DFT results

| Crystal | Space group | System | Method | Result |
|---|---|---|---|---|
| La2Sc3S6 | C2/m | - | r2SCAN, from the optical spectrum | plasma energy of the free electrons 3.87 eV |
| AlTeF | Pbca | - | r2SCAN+rVV10 | energy of formation -1.81 eV per atom |
| PtNi3Co4 | P4/mmm | - | r2SCAN | net moment 1.29 μB per atom |
| hexagonal diamond Si | P6_3/mmc | - | r2SCAN | net moment 0.00 μB per atom |
| Nb2Ta13 | P4_2/mnm | - | PBEsol | calculated band gap 0.00 eV |
| FeAlO4H2 | Pmn2_1 | - | r2SCAN+rVV10 | largest atomic moment 3.78 μB; magnetisation 0.00 T; lead of parallel spins over the best other order -206 meV per magnetic atom |
| L12 PdCu3 | Pm-3m | - | r2SCAN | density 9.96 g/cm³; energy above competing phases -11 meV/atom; cohesive energy 4.04 eV/atom; states at Fermi level 0.37 per eV per atom |
| InZnNS | R3m | carriers: electrons | HSE06 | least vertical distance from the electrons' band to the next, near its edge, in HSE06, up to 5 eV 1.39 eV |